Simulation summary

According to harmonic transition-state theory on r2SCAN+rVV10//rev-vdW-DF2, adsorbed TaH2 + adsorbed H → adsorbed TaH + adsorbed H2 on Si-terminated TaSi2(10-12) (remark: the same calculation in rev-vdW-DF2 missed its lab check on barriers; the surface itself rearranges) has a common logarithm of the rate constant of the forward reaction in s⁻¹ per site, at 200 °C and unit coverages of 1.2, a common logarithm of the rate constant of the forward reaction in s⁻¹ per site, at 300 °C and unit coverages of 3.5, a common logarithm of the rate constant of the forward reaction in s⁻¹ per site, at 400 °C and unit coverages of 5.1 and a log₁₀(k_−1/s⁻¹), reverse step, per site with θ = 1 for each reacting adsorbate, T = 300 °C of 8.9.

At the LC-ωPBE-D3(BJ)/SMD//B3LYP-D4 level, the aqueous cleavage of the Ge-F bond of [GeF4-F]⁻ by water (3 further explicit waters, in pure water, associative path) (remark: this method missed its lab check; in ωB97M-V/SMD it lies below a neighboring minimum, so is no barrier from that side) shows a Gibbs free energy change from the isolated reactants to the second transition state (hydrogen transfer) at 25 °C of -16.1 kJ/mol.